With HSE, we obtain for SnSiO4 (P63mc) (remark: doubtful: the cell and its end members may not have kept one structure) a ΔE_mix vs. P63/mmc SiO2 and P63/mmc SnO2 of 14.69 meV/atom.

With HSE, we obtain for the (100) surface of YPdAuAg (I-4m2) (6.2 Å film) a mean density of states in a window of roughly ±0.2 eV centred on EF of 0.622 states/eV per atom.

Calculations on a thin (010)-oriented layer of Ti5In (about 12 Å thick, with Nb for the outermost Ti) with r²SCAN yield a work function Φ of 4.6 eV.

Calculations on V_Pt^{0} in MgPt2Al (I4/mmm) (32-atom cell) with r²SCAN yield a mean density of states in a window of roughly ±0.4 eV centred on EF of 0.288 states/eV per atom.